Computed values

KLi<sub>2</sub>NaTe<sub>2</sub> (Pmma, no. 51), (110) face, film thickness 9.3 Å
functional: PBEsol
average nearest-neighbour interatomic distance: 2.857 angstrom
film thickness (nucleus to nucleus): 7.501 angstrom
closest atom–atom distance: 2.637 angstrom

Ge4SSeTe2 (#11), 2D form, 2-layer slab
functional: rev-vdW-DF2
average nearest-neighbour interatomic distance: 2.636 angstrom
height difference Δz between the highest and lowest atoms: 20.40 angstrom
average spacing between neighboring layers: 11.71 angstrom

Bi<sub>5</sub>SbSeTe<sub>8</sub> (Cm, no. 8), 2D sheet, 1 ML
functional: PBE+D3(BJ)
average nearest-neighbour interatomic distance: 3.050 angstrom
height difference Δz between the highest and lowest atoms: 7.556 angstrom
a-axis lattice constant: 4.295 angstrom
b-axis length: 22.34 angstrom

GaInPSb (R3m), (11-20) surface, 8.5 Å film
functional: PBEsol
average nearest-neighbour interatomic distance: 2.461 angstrom
film thickness (nucleus to nucleus): 7.163 angstrom
closest atom–atom distance: 2.314 angstrom

zinc-blende CdTe (F-43m), (110) surface, 11.7 Å film
functional: PBE
average nearest-neighbour interatomic distance: 2.815 angstrom
film thickness (nucleus to nucleus): 9.736 angstrom
closest atom–atom distance: 2.792 angstrom

GaAl4As5 (Imm2), (100) surface, 4.0 Å film
functional: PBEsol
average nearest-neighbour interatomic distance: 2.397 angstrom
film thickness (nucleus to nucleus): 2.485 angstrom
closest atom–atom distance: 2.389 angstrom

C<sub>2</sub>TiV (P4/mmm, no. 123), (110) face, film thickness 4.2 Å
functional: PBEsol
average nearest-neighbour interatomic distance: 2.042 angstrom
film thickness (nucleus to nucleus): 2.170 angstrom
closest atom–atom distance: 1.984 angstrom

NiPd (R-3m, no. 166), (11-20) face, film thickness 6.6 Å
functional: LDA
average nearest-neighbour interatomic distance: 2.455 angstrom
film thickness (nucleus to nucleus): 5.287 angstrom
closest atom–atom distance: 2.347 angstrom

FeNi (R-3m, no. 166), (10-10) face, film thickness 4.3 Å
functional: PBEsol
average nearest-neighbour interatomic distance: 2.371 angstrom
film thickness (nucleus to nucleus): 3.284 angstrom
closest atom–atom distance: 2.324 angstrom

KYC4 (C2/m), (010) surface, 7.7 Å film
functional: PBE
average nearest-neighbour interatomic distance: 1.745 angstrom
film thickness (nucleus to nucleus): 6.396 angstrom
closest atom–atom distance: 1.262 angstrom

InNi<sub>2</sub>Sb (Pmn2<sub>1</sub>, no. 31), (100) face, film thickness 5.7 Å
functional: PBEsol
average nearest-neighbour interatomic distance: 2.528 angstrom
film thickness (nucleus to nucleus): 4.243 angstrom
closest atom–atom distance: 2.477 angstrom

C11b CuHf<sub>2</sub>, (110) face, film thickness 11.0 Å
functional: LDA
average nearest-neighbour interatomic distance: 2.687 angstrom
film thickness (nucleus to nucleus): 8.647 angstrom
closest atom–atom distance: 2.659 angstrom

Ag3Br2I (I4/mmm), (110) surface, 5.8 Å film
functional: PBEsol
average nearest-neighbour interatomic distance: 2.768 angstrom
film thickness (nucleus to nucleus): 3.534 angstrom
closest atom–atom distance: 2.728 angstrom

AlBN<sub>2</sub> (Pmc2<sub>1</sub>, no. 26), (010) face, film thickness 5.0 Å
functional: r2SCAN
average nearest-neighbour interatomic distance: 1.575 angstrom
film thickness (nucleus to nucleus): 3.474 angstrom
closest atom–atom distance: 1.451 angstrom

Ge<sub>2</sub>Si<sub>4</sub>W<sub>3</sub> (Fmm2, no. 42), (100) face, film thickness 6.9 Å
functional: PBEsol
average nearest-neighbour interatomic distance: 2.540 angstrom
film thickness (nucleus to nucleus): 5.031 angstrom
closest atom–atom distance: 2.474 angstrom

TiCrSb2 (P-3m1), (10-10) surface, 7.0 Å film
functional: PBEsol
average nearest-neighbour interatomic distance: 2.697 angstrom
film thickness (nucleus to nucleus): 5.831 angstrom
closest atom–atom distance: 2.681 angstrom

CuPt-type In<sub>0.5</sub>Al<sub>0.5</sub>P, (11-20) face, film thickness 8.0 Å
functional: PBEsol
average nearest-neighbour interatomic distance: 2.389 angstrom
film thickness (nucleus to nucleus): 6.755 angstrom
closest atom–atom distance: 2.336 angstrom

In3Al2P5 (R3m), (11-20) surface, 4.0 Å film
functional: PBEsol
average nearest-neighbour interatomic distance: 2.392 angstrom
film thickness (nucleus to nucleus): 2.677 angstrom
closest atom–atom distance: 2.293 angstrom

HfV<sub>3</sub> (Cmmm, no. 65), (010) face, film thickness 9.2 Å
functional: PBEsol
average nearest-neighbour interatomic distance: 2.546 angstrom
film thickness (nucleus to nucleus): 7.610 angstrom
closest atom–atom distance: 2.446 angstrom

AlN (F-43m, no. 216), (110) face, film thickness 4.7 Å
functional: r2SCAN
average nearest-neighbour interatomic distance: 1.816 angstrom
film thickness (nucleus to nucleus): 3.074 angstrom
closest atom–atom distance: 1.783 angstrom

Hf<sub>2</sub>NbSe<sub>8</sub>Ta, 2D sheet
functional: PBE
average nearest-neighbour interatomic distance: 2.631 angstrom
height difference Δz between the highest and lowest atoms: 3.263 angstrom
a-axis lattice constant: 7.240 angstrom
b-axis length: 12.60 angstrom
average distance from Ta to its 6 nearest neighbors: 2.621 angstrom
average distance from Nb to its 6 nearest neighbors: 2.635 angstrom

ordered Ga<sub>0.5</sub>Al<sub>0.5</sub>Sb (R3m, no. 160), (11-20) face, film thickness 8.8 Å
functional: PBE
average nearest-neighbour interatomic distance: 2.679 angstrom
film thickness (nucleus to nucleus): 7.203 angstrom
closest atom–atom distance: 2.666 angstrom

SrLaBi (I4/mmm), (100) surface, 4.9 Å film
functional: PBE
average nearest-neighbour interatomic distance: 3.371 angstrom
film thickness (nucleus to nucleus): 3.526 angstrom
closest atom–atom distance: 3.361 angstrom

ordered Zn<sub>0.5</sub>Cd<sub>0.5</sub>O (P4/mmm, no. 123), (110) face, film thickness 11.5 Å
functional: PBE
average nearest-neighbour interatomic distance: 2.215 angstrom
film thickness (nucleus to nucleus): 9.415 angstrom
closest atom–atom distance: 2.103 angstrom

CoNiSi<sub>4</sub> (C2/m, no. 12), (001) face, film thickness 12.9 Å
functional: PBEsol
average nearest-neighbour interatomic distance: 2.287 angstrom
film thickness (nucleus to nucleus): 11.89 angstrom
closest atom–atom distance: 2.248 angstrom

Ni (Fm-3m, no. 225), (001) face, film thickness 15.6 Å
functional: PBEsol
average nearest-neighbour interatomic distance: 2.430 angstrom
film thickness (nucleus to nucleus): 13.77 angstrom
closest atom–atom distance: 2.406 angstrom

B20 AlPt, (001) face, film thickness 4.9 Å
functional: PBE
average nearest-neighbour interatomic distance: 2.518 angstrom
film thickness (nucleus to nucleus): 3.120 angstrom
closest atom–atom distance: 2.499 angstrom

InSe<sub>4</sub>Ta<sub>4</sub>Te<sub>4</sub> (F-43m, no. 216), (001) face, film thickness 5.5 Å
functional: r2SCAN
average nearest-neighbour interatomic distance: 2.620 angstrom
film thickness (nucleus to nucleus): 3.272 angstrom
closest atom–atom distance: 2.500 angstrom

SnS (Pnma), (010) surface, 4.0 Å film
functional: PBEsol
average nearest-neighbour interatomic distance: 2.549 angstrom
film thickness (nucleus to nucleus): 1.937 angstrom
closest atom–atom distance: 2.549 angstrom

IrO2 (P42/mnm), (100) surface, 9.0 Å film
functional: PBEsol
average nearest-neighbour interatomic distance: 1.941 angstrom
film thickness (nucleus to nucleus): 8.657 angstrom
closest atom–atom distance: 1.928 angstrom

AlSb (R-3m, no. 166), 2D sheet, number of layers: 2
functional: PBE+D3(BJ)
average nearest-neighbour interatomic distance: 2.795 angstrom
height difference Δz between the highest and lowest atoms: 15.40 angstrom
average spacing between neighboring layers: 9.238 angstrom

GeNiPtSi (P2<sub>1</sub>/m, no. 11), (010) face, film thickness 7.1 Å
functional: r2SCAN
average nearest-neighbour interatomic distance: 2.310 angstrom
film thickness (nucleus to nucleus): 5.654 angstrom
closest atom–atom distance: 2.239 angstrom